1. model native oxide of Cu: Cu<sub>2</sub>O(100), bridging OH coverage 5.6 per nm², reaction HfCl4 → HfCl3* + Cl* at a full inhibitor layer of acetylacetone (enol) (bound by Hacac + OH* → C5H7O2* + H2O; 2.8 per nm²), at a gas pressure of 10 Pa, in a 1.43 nm² simulation cell: transition-state theory on r2SCAN+rVV10 (remark: not checked against measurements; from a constrained structure, not a true saddle; in the adsorbed product the ligand only bridges to the surface; the product can fall back, so it assumes a further step that takes 1 s; the top may be a constrained point on the way into the layer; with estimated vibrations) log10 of the net rate per site in s⁻¹, ignoring competing reactions (150 °C) -0.7, log10 of the net rate per site in s⁻¹, ignoring competing reactions (250 °C) -2.4, log10 of the net rate per site in s⁻¹, ignoring competing reactions (350 °C) -4.0
2. amorphous HfO<sub>2</sub> film surface with an areal OH density of 6.7/nm², reaction O-[C4H12NSi]* + HfCpCl3 → O-Hf(C5H5)Cl2* + [C4H12NSi]Cl (HfCpCl3 = trichloro(cyclopentadienyl)hafnium) at a full inhibitor layer of bis(dimethylamino)dimethylsilane (bound by SiMe2(NMe2)2 + H* → SiC4H12N* + C2H7N; 1.7 per nm²), at a gas pressure of 10 Pa, in a 1.19 nm² simulation cell: transition-state theory on r2SCAN+rVV10 (remark: not checked against measurements; an unconfirmed saddle; one patch of a glass that a learned potential made; with estimated vibrations) log10 of the net rate per site in s⁻¹, ignoring competing reactions (150 °C) -19.9, log10 of the net rate per site in s⁻¹, ignoring competing reactions (250 °C) -16.5, log10 of the net rate per site in s⁻¹, ignoring competing reactions (350 °C) -14.1
3. hydroxylated m-ZrO<sub>2</sub>(-111) surface (4.5 bridging OH/nm²), reaction Ru(EtCp)2 → Ru(EtCp)* + EtCp* (Ru(EtCp)2 = bis(ethylcyclopentadienyl)ruthenium), at a gas pressure of 10 Pa, in a 1.33 nm² simulation cell: transition-state theory on ωB97M-V//r2SCAN+rVV10 (remark: r2SCAN+rVV10 missed its lab check on sticking probabilities; the product can fall back, so it assumes a further step that takes 1 s; the saddle may be that of another motion; with estimated vibrations) log10 of the net rate per site in s⁻¹, ignoring competing reactions (150 °C) -25.4, log10 of the net rate per site in s⁻¹, ignoring competing reactions (250 °C) -23.4, log10 of the net rate per site in s⁻¹, ignoring competing reactions (350 °C) -22.0, log10 of the net rate per site in s⁻¹, ignoring competing reactions (450 °C) -21.0
4. amorphous Al<sub>2</sub>O<sub>3</sub> film surface with an areal OH density of 7.2/nm², reaction Mo(CO)6 → Mo(CO)5* + CO at a full inhibitor layer of iodoethane (bound by EtI + H* → C2H5* + HI; 4.5 per nm²), at a gas pressure of 10 Pa, in a 1.11 nm² simulation cell: transition-state theory on HSE06-D3(BJ)//r2SCAN+rVV10 (remark: not checked against measurements; no saddle was found; one patch of a glass that a learned potential made; the products lie above the transition state; the slab has a lower form; with estimated vibrations) log10 of the net rate per site in s⁻¹, ignoring competing reactions (150 °C) -18.8, log10 of the net rate per site in s⁻¹, ignoring competing reactions (250 °C) -15.2, log10 of the net rate per site in s⁻¹, ignoring competing reactions (350 °C) -12.7
5. amorphous SiO<sub>2</sub> with a methylated surface, used as a model of SiOCH, having 2.8 Si-CH<sub>3</sub> and 1.4 OH per square nanometer, reaction O-H* + Mo(C6H6)2 → O-Mo(C6H6)(C6H6·H)*, at a gas pressure of 10 Pa, in a 1.45 nm² simulation cell: transition-state theory on ωB97M-V//r2SCAN+rVV10 (remark: r2SCAN+rVV10 missed its lab check on sticking probabilities; a lower path may exist; a structure isn't fully relaxed; one patch of a glass that a learned potential made; the product can fall back, so it assumes a further step that takes 1 s; the slab may have a lower form) log10 of the net rate per site in s⁻¹, ignoring competing reactions (150 °C) -12.1, log10 of the net rate per site in s⁻¹, ignoring competing reactions (250 °C) -10.4, log10 of the net rate per site in s⁻¹, ignoring competing reactions (350 °C) -10.8, log10 of the net rate per site in s⁻¹, ignoring competing reactions (450 °C) -11.2
6. amorphous Ta<sub>2</sub>O<sub>5</sub> film surface with an areal OH density of 4.7/nm², reaction Ru(tmm)(CO)3 → Ru(tmm)(CO)2* + CO (Ru(tmm)(CO)3 = tricarbonyl(trimethylenemethane)ruthenium) at a full inhibitor layer of (dimethylamino)trimethylsilane (bound by SiMe3(NMe2) + H* → SiC3H9* + C2H7N; 3.9 per nm²), at a gas pressure of 10 Pa, in a 1.27 nm² simulation cell: transition-state theory on ωB97M-V//r2SCAN+rVV10 (remark: not checked against measurements; from a constrained structure, not a true saddle; one patch of a glass that a learned potential made; the final products' energy is unknown; the slab has a lower form; with estimated vibrations) log10 of the net rate per site in s⁻¹, ignoring competing reactions (150 °C) -62.2, log10 of the net rate per site in s⁻¹, ignoring competing reactions (250 °C) -50.5, log10 of the net rate per site in s⁻¹, ignoring competing reactions (350 °C) -42.5
7. clean (111) facet of Cu, reaction Hf(NMe2)4 → Hf(NMe2)3* + NMe2* (Hf(NMe2)4 = tetrakis(dimethylamido)hafnium) at a full inhibitor layer of 3-hexyne (bound by hexyne → C6H9* + ½ H2; 2.7 per nm²), at a gas pressure of 10 Pa, in a 1.48 nm² simulation cell: transition-state theory on rev-vdW-DF2//r2SCAN+rVV10 (remark: not checked against measurements; an unconfirmed saddle; the product can fall back, so it assumes a further step that takes 1 s; with estimated vibrations) log10 of the net rate per site in s⁻¹, ignoring competing reactions (150 °C) -35.1, log10 of the net rate per site in s⁻¹, ignoring competing reactions (250 °C) -32.0, log10 of the net rate per site in s⁻¹, ignoring competing reactions (350 °C) -29.8
8. β-Si<sub>3</sub>N<sub>4</sub>(0001) with 6.0 OH/nm² and 6.0 NH/nm², reaction O-H* + Hf(NMe2)4 → O-Hf(NMe2)3* + HNMe2 (Hf(NMe2)4 = tetrakis(dimethylamido)hafnium) at a full inhibitor layer of bis(dimethylamino)dimethylsilane (bound by SiMe2(NMe2)2 + H* → SiC4H12N* + C2H7N; 2.0 per nm²), less one molecule per cell,, at a gas pressure of 10 Pa, in a 1.50 nm² simulation cell: transition-state theory on r2SCAN+rVV10 (remark: not checked against measurements; an unconfirmed saddle; the separated products may be too high; the slab has a lower form; with estimated vibrations) log10 of the net rate per site in s⁻¹, ignoring competing reactions (150 °C) 4.1, log10 of the net rate per site in s⁻¹, ignoring competing reactions (250 °C) 4.1, log10 of the net rate per site in s⁻¹, ignoring competing reactions (350 °C) 4.0
9. H-terminated Si(100)-(2×1), one H per surface dimer atom, reaction Si-H* + HfCp2Me2 → Si-Hf(C5H5)2Me* + CH4 (HfCp2Me2 = bis(cyclopentadienyl)dimethylhafnium), at a gas pressure of 10 Pa, in a 1.18 nm² simulation cell: transition-state theory on r2SCAN+rVV10 (remark: this method missed its lab check on sticking probabilities) log10 of the net rate per site in s⁻¹, ignoring competing reactions (150 °C) -8.5, log10 of the net rate per site in s⁻¹, ignoring competing reactions (250 °C) -7.3, log10 of the net rate per site in s⁻¹, ignoring competing reactions (350 °C) -6.5, log10 of the net rate per site in s⁻¹, ignoring competing reactions (450 °C) -5.9
10. clean (0001) facet of Ru, reaction thiophene → C4H4S* (with its ring open), at a gas pressure of 10 Pa, in a 1.01 nm² simulation cell: transition-state theory on r2SCAN+rVV10 (remark: this method missed its lab check on sticking probabilities) log10 of the net rate per site in s⁻¹, ignoring competing reactions (150 °C) 4.4, log10 of the net rate per site in s⁻¹, ignoring competing reactions (250 °C) 4.4, log10 of the net rate per site in s⁻¹, ignoring competing reactions (350 °C) 4.4, log10 of the net rate per site in s⁻¹, ignoring competing reactions (450 °C) 4.3
11. clean TiN(100), reaction [C2F3O2]* + MoO2Cl2 → Cl* + [C2F3O2]MoO2Cl* at a full inhibitor layer of CF3COOH (bound by CF3COOH → C2O2F3* + ½ H2; 5.6 per nm²), at a gas pressure of 10 Pa, in a 1.78 nm² simulation cell: transition-state theory on rev-vdW-DF2//r2SCAN+rVV10 (remark: not checked against measurements; from a constrained structure, not a true saddle; the final products' energy is unknown; with estimated vibrations) log10 of the net rate per site in s⁻¹, ignoring competing reactions (250 °C) -36.8, log10 of the net rate per site in s⁻¹, ignoring competing reactions (400 °C) -29.1, log10 of the net rate per site in s⁻¹, ignoring competing reactions (550 °C) -24.1
12. clean (110) facet of W, reaction Hf(NMe2)4 → C8H23HfN4* + H* (by C-H scission; Hf(NMe2)4 = tetrakis(dimethylamido)hafnium) at a full inhibitor layer of iodoethane (bound by EtI → C2H4* + I* + ½ H2; 2.7 per nm²), less one molecule per cell,, at a gas pressure of 10 Pa, in a 1.48 nm² simulation cell: transition-state theory on optB88-vdW//r2SCAN+rVV10 (remark: not checked against measurements; assumes that the H is carried off; the inhibitors move aside, over an unknown barrier; the reference layer relaxed to a lower form; with estimated vibrations) log10 of the net rate per site in s⁻¹, ignoring competing reactions (150 °C) -4.4, log10 of the net rate per site in s⁻¹, ignoring competing reactions (250 °C) -4.9, log10 of the net rate per site in s⁻¹, ignoring competing reactions (350 °C) -5.2